First-principles data

| Compound | Space group | Method | Result |
|---|---|---|---|
| cubic Bi1 Pd2 Y1 | Fm3̄m | r2SCAN | density 10.36 g/cm^3; signed distance to the hull of all other phases (positive above) 107 meV/atom; atomisation energy per atom 4.41 eV per atom; Fermi-level density of states 0.27 per eV per atom |
| orthorhombic Fe1 O3 Sr2 | Immm | r2SCAN | density 5.18 g/cm^3; signed distance to the hull of all other phases (positive above) 36 meV/atom; atomisation energy per atom 5.29 eV per atom |
| hexagonal As2 Ni1 Zr2 | P6₃/mmc | r2SCAN | density 7.41 g/cm^3; signed distance to the hull of all other phases (positive above) -32 meV/atom; atomisation energy per atom 5.50 eV per atom; Fermi-level density of states 0.16 per eV per atom |
| tetragonal C1 N1 Ti2 | P4/mmm | PBEsol | density 5.28 g/cm^3; signed distance to the hull of all other phases (positive above) -2 meV/atom; Fermi-level density of states 0.31 per eV per atom |
| hexagonal Bi3 Cd1 Zr5 | P6₃/mcm | r2SCAN | density 9.64 g/cm^3; signed distance to the hull of all other phases (positive above) -31 meV/atom; atomisation energy per atom 4.47 eV per atom; Fermi-level density of states 0.46 per eV per atom |
| trigonal S2 Sn3 Te1 | P3̄m1 | rev-vdW-DF2 | density 5.63 g/cm^3; signed distance to the hull of all other phases (positive above) 45 meV/atom; Fermi-level density of states 0.01 per eV per atom |
| tetragonal Ag5 In1 Mg4 | P4/mmm | r2SCAN | density 6.81 g/cm^3; signed distance to the hull of all other phases (positive above) 16 meV/atom; atomisation energy per atom 2.54 eV per atom; Fermi-level density of states 0.25 per eV per atom |
| orthorhombic Be1 N2 Zr4 | Cmcm | r2SCAN | density 6.37 g/cm^3; signed distance to the hull of all other phases (positive above) -14 meV/atom; atomisation energy per atom 6.40 eV per atom; Fermi-level density of states 0.34 per eV per atom |